Crystal & System & Method & Remark & Mean ICOHP of the intact back bonds to As before the modification (surface Ga bonded to 1 Cl of the added atoms) [eV] & Mean ICOHP of the intact back bonds to As after the modification (surface Ga bonded to 1 Cl of the added atoms) [eV] \\
\hline
initially bare GaAs(110), after adsorbing 5.9 Cl per nm² & 1.35 nm² cell & r²SCAN+rVV10 & a rebuilt layer, which a real surface needn't reach; from a provisional projection & -5.17 & -5.08 \\